Simulation summary

HfOS [P2_13], (001)-oriented surface, 8.4 Å film by DFT-LDA (remark: doubtful: it includes the strain energy of another functional's geometry) -> surface energy per unit area 1.89 J m⁻²
Ga5P2As3 [R3m] by GGA-PBE -> lattice parameter a 3.995 angstrom, lattice parameter c 48.93 angstrom, density 4.681 g/cc, average nearest-neighbor distance ⟨dNN⟩ 2.424 angstrom, shortest interatomic distance 2.386 angstrom
In2GaAlSe6 [R3] by PET-OMat-S (machine-learned potential) -> formation enthalpy -0.51 eV/atom
KHgSb [P-6m2] by r²SCAN (remark: doubtful) -> average DOS within approximately ±0.4 eV of the Fermi level 0.064 states/eV per atom
Mg2CdO3 [I4/mmm], neutral Cd vacancy, 30-atom cell by DFT-LDA (remark: doubtful: the moment doesn't fit the electron count, so bands are partly filled on this k-mesh) -> calculated largest energy gap near the Fermi level 1.945 eV, calculated energy separation between the highest filled and lowest empty states 0.000 eV
Cd4Se3Te [P4/mmm], Cl substituting for Te, 1 in 4 by rev-vdW-DF2 (remark: doubtful: it includes the strain energy of another functional's geometry) -> substitution energy E_sub -1.83 eV
Zn2SiO4 [Pbam], (010)-oriented surface, 4.7 Å film by rigid-ion Morse (force field) -> surface energy per unit area 1.73 J m⁻²
SnO [Pmn21], sheet, 3 layers by PBEsol+D3 -> IP 4.95 eV [experiment: SnO (P4/nmm): ionisation energy = 4.65 eV (film, p-type, measured in air, photoelectron spectroscopy in air)]